According to r2SCAN, dhcp Pd [P6_3/mmc] has a crystal density of 11.82 g cm⁻³, an average nearest-neighbour interatomic distance of 2.754 angstrom, a lattice parameter a of 2.754 angstrom, a unit-cell edge length c of 9.101 angstrom and a d_min(Pd–any atom) of 2.754 angstrom. Measurements on Pd (Fm-3m) find a density of 12 g/cm³ (near STP).
At the r2SCAN level, Mg2HgZn3Se6 [P3m1] shows a crystal density of 5.092 g cm⁻³, an average nearest-neighbour interatomic distance of 2.497 angstrom, a lattice parameter a of 4.127 angstrom, a unit-cell edge length c of 20.32 angstrom and an average of the 4 shortest interatomic distances from the Se site of 2.534 angstrom.